DFT results

Q: What does r2SCAN+rVV10 with HSE06 band edges give for Bi2GeO5(100) with a Pt(100) overlayer, fit 2 (remark: this method failed a lab check: a barrier's change between two metals on one substrate)?
A: The electron barrier height is 0.696 eV and the hole barrier height is 2.84 eV.

Task: estimate the r2SCAN+rVV10 result for TaSi2(0001) on top of Hf3AlN(001).
Answer: work of separation 3.63 J m-2, minimum atom–atom distance between film and substrate 2.52 Å and ΔΦ (TaSi2 relative to Hf3AlN) 0.516 eV

Task: estimate the r2SCAN+rVV10 with HSE06 band edges result for a MgI2/ZrSSe van der Waals heterostructure (remark: this method failed a lab check: barrier for holes).
Answer: hole barrier from ZrSSe into MgI2 0.437 eV

Q: What does r²SCAN give for a S2TeZn3(101) slab (space group #9)?
A: The γ_surf is 0.4 J m-2.

Task: estimate the r2SCAN+rVV10 result for AgScO2(0001) on top of InGaP2(112) [zincblende (110)].
Answer: work of separation 1.49 J m-2, minimum atom–atom distance between film and substrate 2.17 Å and interfacial dipole -1.46 eV

Task: estimate the r2SCAN+rVV10 with HSE06 band edges result for F-43m AlSb(110) on Fm-3m YN(100).
Answer: hole barrier from AlSb into YN 0.946 eV and electron barrier from YN into AlSb 1.44 eV

Task: estimate the r2SCAN+rVV10 with HSE06 band edges result for the WS2(0001)/NiF2(101) heterojunction.
Answer: hole barrier from WS2 into NiF2 3.05 eV and electron barrier from NiF2 into WS2 -1.43 eV

Task: estimate the r2SCAN+rVV10 with HSE06 band edges result for a SnO/MoSeTe van der Waals heterostructure (remark: this method failed a lab check: barrier for holes).
Answer: hole barrier from MoSeTe into SnO 1.11 eV

Task: estimate the r2SCAN+rVV10 result for HfTe2(0001) on top of CaMg2Bi2(0001).
Answer: minimum atom–atom distance between film and substrate 3.06 Å and interfacial dipole 1.05 eV

Task: estimate the r2SCAN+rVV10 result for NbFe4Au (space group F-43m).
Answer: maximum on-site magnetic moment 2.57 μ_B, magnetisation μ_0M 1.24 T and absolute DOS spin polarization at E_F 55 %

Task: estimate the a dielectric-dependent hybrid + spin-orbit coupling result for β-Al1.25In0.25Ga0.5O3/β-Ga1.5Al0.5O3 on a (−201) β-Al1.5Ga0.5O3 substrate.
Answer: electron barrier from β-Al1.25In0.25Ga0.5O3 into β-Ga1.5Al0.5O3 -0.339 eV, computed band gap E_g of β-Al1.25In0.25Ga0.5O3 6.08 eV and computed band gap E_g of β-Ga1.5Al0.5O3 5.75 eV

Task: estimate the r2SCAN+rVV10 with HSE06 band edges result for P-62m Pd2Si(0001) on P21/c TlAsS2(10-1) (remark: this method failed a lab check: a barrier's change between two metals on one substrate).
Answer: electron barrier height 0.885 eV and hole barrier height 1.27 eV

Task: estimate the r²SCAN result for Zn in contact with InP(001).
Answer: interfacial energy 0.532 J m-2

Q: What does r²SCAN give for GeNb (space group #198)?
A: The bulk modulus is 170 GPa.

Task: estimate the r2SCAN+rVV10 result for Fe(110) on SiO2(101) (α-cristobalite structure).
Answer: equilibrium interface separation d_eq 2.33 Å

Task: estimate the r2SCAN+rVV10 result for Pnma Sr2Si(010) on Pn-3m SiC2N4(111).
Answer: minimum atom–atom distance between film and substrate 2.24 Å